We ran DD-PBE0 on HSE06 geometries on the manganese-scandium pair (Mn_Ga–Sc_Ga) in wurtzite GaN (space group P6₃mc) (defect charge 0, total spin 2, approximate point group Cs) and found that its total spin population on the Ga atoms is 0.11 electrons, its total spin population on the Mn atoms is 3.73 electrons, its total spin population on the N atoms is 0.15 electrons and its total spin population on the Sc atoms is 0.01 electrons.
When the oxygen-silicon pair (O_P–Si_Ga) in zincblende GaP (space group F4̄3m) (charge state -1, total spin 1/2, approximate point group C1) is calculated with DD-PBE0 on HSE06 geometries (remark: this charge is never the stable one), the total spin population on the Ga atoms is 0.58 electrons, the total spin population on the O atoms is 0.03 electrons, the total spin population on the P atoms is 0.38 electrons and the total spin population on the Si atoms is 0.01 electrons.